Within DFT-r2SCAN, RuTaSb (F-43m, #216) is found to have a per-axis rms displacement of Ta atoms from equilibrium at 298 K of 0.057 Å, a per-axis rms displacement of Ru atoms from equilibrium at 298 K of 0.057 Å and a per-axis rms displacement of Sb atoms from equilibrium at 298 K of 0.061 Å.